Simulation summary

Compound	Space group	Case	Method	Remark	Vacancy-induced change in total magnetic moment [μ_B]
Ag-In compound Ag8In3	C2/m	neutral indium monovacancy (VIn)	r2SCAN meta-GGA	-	0.00
BaBPO5	P3221	neutral B vacancy	r2SCAN meta-GGA	-	1
ordered Cs0.5K0.5Si	R3	neutral potassium monovacancy (VK)	r2SCAN meta-GGA	-	1
Er2RhSi3	C2221	neutral Er vacancy	r2SCAN+rVV10	4f moments left out	0.00
lanthanum copper aluminum oxide La4CuAl3O12	P-1	neutral oxygen monovacancy (VO)	r2SCAN meta-GGA	-	0.00
potassium copper sulfide KCuS	Pnma	neutral copper monovacancy (VCu)	r2SCAN meta-GGA	-	0.89
Al2GeTe2	P3m1	neutral Te vacancy	r2SCAN+rVV10	-	0.00
W-Ni-Pt compound W3Ni4Pt2	P2_1/m	neutral nickel monovacancy (VNi)	r2SCAN meta-GGA	-	0.00
calcium molybdenum selenide CaMo3Se4	P-1	neutral selenium monovacancy (VSe)	r2SCAN meta-GGA	-	0.00
RuV(BO3)2	R-3	neutral oxygen monovacancy (v_O)	r2SCAN meta-GGA	-	0.00
lead cadmium ruthenium oxide Pb3CdRu4O14	C2	neutral oxygen monovacancy (VO)	r2SCAN meta-GGA	-	0.10
CaSnO3	R-3	neutral O vacancy	r2SCAN meta-GGA	-	0.00